According to r2SCAN+rVV10, V$_\text{Se}^{0}$ in MnHgSe$_{2}$ [P6$_{3}$/mmc, no. 194] (32 atoms per supercell) has a D(E) averaged from about 0.4 eV below to about 0.4 eV above E$_{F}$ of 0.242 states/eV per atom, a spin polarization near E$_{F}$ of 57.51 %, a total spin moment m$_{s}$ of the cell of 26.1 μ_B and a maximum local spin moment of 3.769 μ_B.
At the HSE12s level, Cu$_\text{Ru}$ in CaNiRuGe$_{2}$ [I$\bar{4}$m2, no. 119] (1 of 5 replaced) shows a D(E) averaged from about 0.4 eV below to about 0.4 eV above E$_{F}$ of 0.302 states/eV per atom.
According to r2SCAN+SOC, Zn substituting for Mo in beta-MoB2 [R-3m] (1 in 8) has a D(E) averaged from about 0.4 eV below to about 0.4 eV above E$_{F}$ of 0.226 states/eV per atom.
At the DFT (PBEsol) level, Bi substituting for Ta in Ta2N [P-31m] (1 in 18) shows a D(E) averaged from about 0.4 eV below to about 0.4 eV above E$_{F}$ of 0.404 states/eV per atom.
According to BEEF-vdW, V$_\text{Bi}^{0}$ (site 2 of 2) in La$_{8}$Bi$_{4}$SbTe$_{3}$ [R$\bar{3}$m, no. 166] (32 atoms per supercell) has a D(E) averaged from about 0.4 eV below to about 0.4 eV above E$_{F}$ of 0.737 states/eV per atom.
At the HSE06 hybrid DFT level, Ag$_{2}$Zn$_{5}$Al [I4/mmm, no. 139] shows a D(E) averaged from about 0.4 eV below to about 0.4 eV above E$_{F}$ of 0.247 states/eV per atom.
At the GFN1-xTB (tight binding) level, a neutral As-on-P antisite in AlB3PAs3 [Pm] (32-atom cell) shows a D(E) averaged from about 0.4 eV below to about 0.4 eV above E$_{F}$ of 0.011 states/eV per atom.
According to HSE06 hybrid DFT, V$_\text{Ge}^{0}$ (9-fold site) in LaRh$_{6}$Ge$_{4}$ [P$\bar{6}$m2, no. 187] (33 atoms per supercell) has a D(E) averaged from about 0.4 eV below to about 0.4 eV above E$_{F}$ of 0.375 states/eV per atom.
According to AM05, Mo2Ru2CN [Pm] has a D(E) averaged from about 0.4 eV below to about 0.4 eV above E$_{F}$ of 0.626 states/eV per atom.
According to r2SCAN+rVV10, Ca$_{5}$Ir$_{3}$O$_{12}$ [P$\bar{6}$2m, no. 189] has a D(E) averaged from about 0.4 eV below to about 0.4 eV above E$_{F}$ of 0.515 states/eV per atom.
At the HSE06 hybrid DFT level, C$_\text{i}^{0}$ in Hf$_{2}$Pd$_{3}$Ag [P4mm, no. 99] (24 atoms per supercell) shows a D(E) averaged from about 0.4 eV below to about 0.4 eV above E$_{F}$ of 0.241 states/eV per atom.
At the BEEF-vdW level, Rb2MoWBr12 [R-3m] shows a D(E) averaged from about 0.4 eV below to about 0.4 eV above E$_{F}$ of 0.520 states/eV per atom, a spin polarization near E$_{F}$ of 75.88 % and a maximum local spin moment of 1.274 μ_B.